Calculated properties

DFT-r2SCAN predicts that rhombohedral V$_3$GaO$_6$ in R3 (fixed ScV$_3$O$_6$ cell) (remark: without LO-TO splitting) has a top optical phonon of 599 cm-1. DFT-r2SCAN predicts that sinoite (Si$_2$N$_2$O) (-1.6% (100) biaxial strain) (remark: without LO-TO splitting) has a top optical phonon of 1076 cm-1.